First-principles data

## CCHCHCCHCO* → CHCCHCHC* + CO* on Ir(111)
r²SCAN+rVV10//rev-vdW-DF2 results
remark: not checked against measurements
ΔE of reaction with adsorbates at infinite separation: -0.96 eV

## gas-phase dissociative ionization e⁻ + MoCl2(OEt) → MoCl(OEt) + Cl⁺ + 2 e⁻
PBE0-D3(BJ)//ωB97X-D3(BJ) results
remark: not checked against measurements
Eth (thermochemical, 0 K): 17.19 eV

## Rh(111) surface under thermal ALD of Rh with Rh(CH2CHCH2)(CO)2, O2 and H2 supplied in turn, doses: 10 Pa for 2 s then 100 Pa for 10 s then 100 Pa for 10 s, with 5 s purges
a mean-field microkinetic model on optB88-vdW//rev-vdW-DF2 (worse than guessing on published processes) results
remark: this model missed its lab check; depends on steps whose barriers are unknown; the model has no sink for the precursor's carbon, so any that stays limits growth; self-limited growth
net Rh deposition per ALD cycle at 100 °C: 1.0 atoms/nm²
net Rh deposition per ALD cycle at 200 °C: 4.2 atoms/nm²

## amorphous InGaZnO_x (In/Ga/Zn molar ratio 4/1/1), O atom (neighbours Ga at 1.88 Å (which has 4 O), In at 2.22 Å (6 O), Zn at 2.28 Å (5 O), In at 2.35 Å (6 O)), no defects, quench #3
r2SCAN meta-GGA results
remark: not checked against measurements; a learned potential made the glass
initial-state ΔBE(O 1s) vs. the O mean in the defect-free film: 0.09 eV

## oxygen-deficient antipolar Pbca Hf0.5Zr0.5O2 with cation fractions of 3.12% La and 3.12% Y compensated by vacancies at 1.56% of the oxygen positions, stress-free, Hf15Zr15LaYO63 SQS supercell, one configuration
r2SCAN meta-GGA results
remark: not checked against measurements
relative energy (polar Pca2_1 phase = 0): -11.5 meV per formula unit

## bare Mo(110) slab, Mo(CO)6 adsorbed on a full inhibitor layer of trimethoxy(phenyl)silane (bound by SiPh(OMe)3 → SiC9H13O3* + ½ H2; 1.3 per nm²), less one molecule per cell,, 1.54 nm² periodic slab model
optB88-vdW//r²SCAN+rVV10 results
remark: not checked against measurements; the adsorbed molecule has taken so much charge that it has all but reacted
molecular E_ads, negative for exothermic adsorption: -4.60 eV

## In2O3 with an amorphous structure, O atom (bonded to 3 In at 2.07 to 2.17 Å), no defects, quench #4
HSE06 on r²SCAN geometries results
remark: such values missed their lab check; a learned potential made the glass
¹⁷O NMR quadrupolar coupling parameter C_Q: 4.51 MHz

## CH3/TiSi(210) adsorption system (Si-terminated surface, crystal axes chosen so that b < c < a)
rev-vdW-DF2 results
remark: this method missed its lab check
E_ads (negative if bound): -2.07 eV
ΔE_form (ref. CH4(g) and H2(g)): 0.39 eV

## a-InGaZnO4 (low density, 5.24 g/cc), Zn atom (bonded to 4 O; 2.97 Å from the defect) at interstitial H (charge -1; as a hydroxyl; nearest metals Zn at 2.5 Å, Ga at 2.5 Å, In at 2.6 Å, In at 2.7 Å and Zn at 3.0 Å)
LAK on r²SCAN geometries results
remark: such values missed their lab check; a learned potential made the glass; metals trap two of the electrons, and in HSE06 such forms are almost never as stable as charge +1; includes a lasting rearrangement of the glass
⁶⁷Zn C_Q: 30.6 MHz

## SiH2CH3(ads) → SiHCH3(ads) + H(ads) on CoSi(100) with mixed Co/Si termination
harmonic transition-state theory on r²SCAN+rVV10//rev-vdW-DF2 results
remark: the same calculation in rev-vdW-DF2 missed its lab check on barriers; the slab's lower magnetic state isn't used
lg(k_fwd/s⁻¹) at 200 °C: 12.7
lg(k_fwd/s⁻¹) at 300 °C: 12.8
lg(k_fwd/s⁻¹) at 400 °C: 12.8
log10 of the backward rate constant in site⁻¹ s⁻¹ at 300 °C and unit coverages: 11.6

## an extra Sn atom in organosilicate glass (SiCOH) with CH2 as a quarter of its bridges, charge +1, mean over cells' lowest sites
r2SCAN meta-GGA results
remark: this method missed its lab check; the glass is a bond-switching model
NN distance around Sn: 2.36 Å

## gas-phase dissociation W(iPr)Cl5 → W(iPr)Cl4 + Cl
PBE0-D3(BJ)//ωB97X-D3(BJ) results
remark: not checked against measurements
D_0: 1.96 eV

## amorphous InGaZnO_x (In/Ga/Zn molar ratio 3/1/1), O atom (bonded to 3 In; 1.73 Å from the defect) at interstitial H (charge +1; as a hydroxyl; nearest metals Zn at 2.4 Å, In at 2.6 Å, Ga at 2.7 Å, In at 3.1 Å and In at 3.1 Å)
HSE06 on r²SCAN geometries results
remark: such values missed their lab check; a learned potential made the glass; the sign means little, as η is near 1
¹⁷O NMR quadrupolar coupling parameter C_Q: -2.91 MHz

## hexagonal GaN, B substitutional on Ga complexed with a Mg substitutional on Ga, charge state -1, C1 symmetry
RPBE at r²SCAN's lattice results
smallest bond length r(B–N) at the defect centre: 1.594 Å

## C in Fd-3m, ISF lying in the (111) plane, hole concentration 10×10²⁰ cm⁻³
r2SCAN meta-GGA results
excess volume per unit fault area, ΔV/A: 0.056 Å

## amorphous In-Ga-O with In:Ga = 1:1, O atom (bonded to 1 In and 2 Ga; 2.86 Å from the defect) at an O vacancy (charge 0; the missing O was bonded to 1 In and 3 Ga; nearest metals In at 1.5 Å, Ga at 1.6 Å, Ga at 2.7 Å, Ga at 2.7 Å and Ga at 3.1 Å)
LAK on r²SCAN geometries results
remark: such values missed their lab check; a learned potential made the glass; includes a lasting rearrangement of the glass; the sign means little, as η is near 1
¹⁷O NMR quadrupolar coupling parameter C_Q: 4.78 MHz

## Sc-O bond-breaking step in wet etching of Sc2O3 (modeled by the Sc(OH)2(H2O)-OSc(OH)2(H2O) cluster) by liquid water, pure-water hydrolysis, 3 explicit water molecules added
PBE0-D3(BJ)/SMD//B3LYP-D4 results
remark: this method missed its lab check; the change with temperature is unreliable; the metal has fewer neighbors than in many solids, so may react far more easily than its film; the metal may hold too few waters; ωB97M-V's barriers on metals are below measured ones; forms with a further bridge, which can be much lower, were left out
log₁₀(k_TST/s⁻¹) per bond (pure H₂O, 80 °C): 7.6
log₁₀(k_TST/s⁻¹) per bond (pure H₂O, 160 °C): 8.4

## the 180° domain wall on (010) in polar orthorhombic (Pca21) Zr0.821Ce0.179O2, with the tetragonal pattern reversed and the polar layers in register, which is locally Pbca, one random arrangement of 168 sites
r²SCAN+rVV10 results
remark: not checked against measurements
areal energy density of the domain wall: -17 mJ/m²
mean barrier for the wall to move one step, held flat (with oxygen crossing the cation plane): 272 mJ/m²

## reaction NH3* → NH2* + H* on Ru(0001) precovered with 1.9 chd per nm², 1.59 nm² cell, chd: 1,3-cyclohexadiene
harmonic transition-state theory on rev-vdW-DF2 results
remark: this method missed its lab check on clean surfaces' barriers; any barrier to entering the layer is left out
log10 of the unblocked reaction probability per gas-surface encounter at 300 °C (no blocking by the layer): -3.4

## freestanding (110)-oriented tetragonal Hf0.5Zr0.5O2 (P42/nmc) thin film with a thickness of 6 cation layers, indexed on a 3.6 × 3.6 × 5.2 Å cell, Hf and Zr in alternate planes, in-plane lattice relaxed, with areas as cut, bare
r²SCAN+rVV10 results
remark: not checked against measurements; the k-mesh can miss a band edge
mean electron affinity χ of the two faces, referenced to the bulk conduction band minimum: 3.46 eV

## amorphous InGaZnO_x (In/Ga/Zn molar ratio 1/2/1), O atom (bonded to 1 In and 2 Ga at 1.86 to 2.06 Å), no defects, quench #3
LAK on r²SCAN geometries results
remark: such values missed their lab check; a learned potential made the glass
¹⁷O NMR quadrupolar coupling parameter C_Q: 5.06 MHz

## LaNi2Si in R-3m
r2SCAN meta-GGA results
remark: not checked against measurements
G/A (ballistic) across (0001): 0.366 ×10¹⁵ S/m²
G/A (ballistic) across (10-10): 0.737 ×10¹⁵ S/m²
G/A (ballistic) across (11-20): 0.719 ×10¹⁵ S/m²
G/A (ballistic) across (10-11): 0.736 ×10¹⁵ S/m²
average Sharvin conductance per unit area over all plane orientations: 0.637 ×10¹⁵ S/m²

## tetragonal rutile SnO2, N substitutional on O complexed with a Zn substitutional on Sn, charge +3, atom: O with 1 N at 1.28 Å and 2 Sn at 2.35 to 2.40 Å, 1.3 Å from the defect
r²SCAN ΔSCF results
remark: such values missed their lab check
O 1s initial-state CLS vs. defect-free bulk: 3.75 eV

## N2O + bare siloxane-terminated α-quartz SiO2(0001) system, intact molecule, surface coverage 0.70 nm^-2
HSE06-D3//r²SCAN+rVV10 results
remark: not checked against measurements
adsorption energy E_ads (negative = exothermic): -0.22 eV